DFT results

tetragonal PbScO2F [No. 99] was studied in hybrid DFT (HSE06), where its theoretical bandgap energy equals 3.65 eV.
monoclinic Tl2Sn2S5 [No. 15] was studied in r2SCAN+rVV10, where its theoretical direct band gap deformation potential ∂E_g,dir/∂ln V equals 1.79 eV and its bulk modulus under hydrostatic loading equals 33.7 GPa.
Within r2SCAN+U, monoclinic K2CoO2 [No. 14] is found to have an electron effective mass in a direction tilted 15 degrees from the perpendicular to the ab plane of 0.70 m_0, an effective mass of electrons at an angle of 15° to the crystallographic a axis of 0.76 m_0 and an electron effective mass along b of 0.86 m_0.
Within DFT (r2SCAN), rhombohedral Rh3Pd2 [No. 166] is found to have a resistivity–mean free path product along the worst axis of 8.33 ×10⁻¹⁶ Ω m².
orthorhombic La3PtBi [No. 63] was studied in r2SCAN+rVV10, where its plasma energy equals 2.44 eV, its RMS Fermi velocity equals 2.80 ×10⁵ m/s, its electrical resistivity times electron MFP equals 24.9 ×10⁻¹⁶ Ω m², its ħω_p,min equals 2.13 eV, its maximum plasma frequency equals 2.91 eV and its ρλ along the most favorable axis equals 18.2 ×10⁻¹⁶ Ω m².
rhombohedral Na2Hf(OH)6 [No. 148] was studied in r2SCAN + spin-orbit coupling, where its spin splitting of the valence band equals 0.00 meV, its k-linear spin-splitting coefficient of the valence band equals 0.00 eV Å, its conduction-band spin splitting Δ_c equals 0.00 meV and its spin-splitting coefficient α for conduction electrons equals 0.00 eV Å.
Within DFT (r2SCAN), BaNiGa3 [Cmcm] is found to have a C44 of 34.2 GPa, a C55 of 35.1 GPa and a C66 of 37.6 GPa.
Within DFT (r2SCAN), hexagonal Mg2CoSn [No. 194] is found to have a shear elastic modulus of 45.3 GPa, a modulus of elasticity of 112 GPa, a Poisson's ratio ν of 0.24, a density ρ of 5.16 g/cm^3, a bulk modulus under hydrostatic loading of 69.7 GPa and a universal anisotropy of 0.20.
Within DFT (r2SCAN), monoclinic Ce3Pr2NdN6 [No. 12] is found to have a mean Bader charge on cerium atoms of 1.84 e, a mean Bader charge on praseodymium atoms of 1.73 e, a mean Bader charge on neodymium atoms of 1.74 e and a mean Bader charge on nitrogen atoms of -1.79 e.
Within hybrid DFT (HSE06), orthorhombic Ce2NCl3 [No. 72] is found to have a theoretical min. direct gap of 3.84 eV.
HfTiI6 [C2/m] was studied in r2SCAN+U+rVV10, where its band gap pressure coefficient equals -83.0 meV/GPa, its theoretical volumetric deformation potential of the energy gap equals 1.00 eV, its theoretical direct band gap deformation potential ∂E_g,dir/∂ln V equals 1.02 eV, its normalized volume derivative of the magnetic moment, (V/M)(dM/dV) equals 0.08 and its bulk modulus under hydrostatic loading equals 12.0 GPa.
Within DFT (r2SCAN), orthorhombic Li2Ga [No. 63] is found to have an interband contribution to ε_2 at 3 eV of 12 and an interband contribution to ε_2 at 5 eV of 5.0.